| crystal | symmetry | case | functional | remark | result |
|---|---|---|---|---|---|
| (100)-oriented Al3Ga7 surface | C2/m | 22.2 Å slab | r2SCAN | doubtful | average DOS within approximately ±0.2 eV of the Fermi level 0.338 states/eV per atom |
| (001)-oriented V2Nb2C3 surface | C2/m | 5.0 Å slab | r2SCAN | - | average DOS within approximately ±0.2 eV of the Fermi level 0.581 states/eV per atom |
| Ti5In4Ga | P4/mmm | (110) surface, 6.2 Å film | r2SCAN | - | average DOS within approximately ±0.2 eV of the Fermi level 1.265 states/eV per atom |
| (10-10)-oriented Zn3AuMg4 surface | R-3m | 6.6 Å slab | r2SCAN+SOC | - | average DOS within approximately ±0.2 eV of the Fermi level 0.385 states/eV per atom |
| (0001)-oriented Ru3Nb surface | P63/mmc | 8.7 Å slab | r2SCAN | - | average DOS within approximately ±0.2 eV of the Fermi level 0.919 states/eV per atom |
| GaTi2Ge3 | Amm2 | - | r2SCAN+SOC | - | average DOS within approximately ±0.2 eV of the Fermi level 0.309 states/eV per atom |
| (100)-oriented InRh3 surface | Pmmn | 9.0 Å slab | PBEsol | - | average DOS within approximately ±0.2 eV of the Fermi level 1.338 states/eV per atom |
| MoTi2Ge2 | P4/mbm | - | r2SCAN | - | average DOS within approximately ±0.2 eV of the Fermi level 0.359 states/eV per atom |
| (001)-oriented MnP-type NiSi surface | - | 5.5 Å slab | r2SCAN | - | average DOS within approximately ±0.2 eV of the Fermi level 0.562 states/eV per atom |
| (100)-oriented SnV7 surface | I4/mmm | 10.6 Å slab | PBEsol | - | average DOS within approximately ±0.2 eV of the Fermi level 1.395 states/eV per atom |
| NiO2F | C2221 | - | PBEsol | - | average DOS within approximately ±0.2 eV of the Fermi level 0.561 states/eV per atom; G_Hill 44.94 GPa; aggregate Young's modulus Y (VRH) 117.2 GPa; νH 0.304; longitudinal sound velocity vl (polycrystalline) 5.729 km s⁻¹; transverse acoustic velocity vT in polycrystalline form 3.039 km s⁻¹ |
| La5P4As | - | (001)-cut slab, ≈11-Å-thick layer, film plane {110} in the underlying cubic frame | PBEsol+SOC | - | average DOS within approximately ±0.2 eV of the Fermi level 0.365 states/eV per atom |
| Zr8N2O3 | C2/m | (110) surface, 16.4 Å film | HSE06 | - | average DOS within approximately ±0.2 eV of the Fermi level 0.372 states/eV per atom |
| Pd2Sr3Ge4 | - | (110)-cut slab, ≈8-Å-thick layer with the outermost Pd substituted by Cu, indices in the ordered crystal's lattice basis | r2SCAN | - | average DOS within approximately ±0.2 eV of the Fermi level 0.539 states/eV per atom |
| ZrAuIn | P-62m | (10-10) surface, 6.2 Å film | HSE06 | - | average DOS within approximately ±0.2 eV of the Fermi level 0.718 states/eV per atom |
| (010)-oriented Al4AuPdY2 surface | Amm2 | 6.5 Å slab | r2SCAN+rVV10 | - | average DOS within approximately ±0.2 eV of the Fermi level 0.648 states/eV per atom |